Computed values

crystal; system; method; mean bond length from Cu to the ligand's sulfuryl O [Å]; mean Cu–O(H2O) bond length [Å]; number of hydrogen bonds donated to outer-sphere water molecules; number of HOH···solute hydrogen bonds from the outer waters
aqueous-phase [Cu(SO4)(H2O)2]−; "T-shaped, singlet, ligand bound by 1 sulfuryl O; ligand, in any protonation state: sulfate"; B3LYP-D4/C-PCM with 12 explicit outer waters; 1.944; 2.143; 3; 8